First-principles data

SrCaBa2Zr4O12 (#139) by DFT-PBEsol (remark: doubtful: the cell and its end members may not have kept one structure) => energy of mixing ΔE_mix (reference states: SrBaZr2O6 and CaBaZr2O6, both in space group P4/mmm) 0.319 meV atom⁻¹